DFT results

When GaFe3GeTe3 in P-3m1 is calculated with DFT-r2SCAN (remark: the magnetic order is undecided), the magnetization M is 0.89 μB per atom.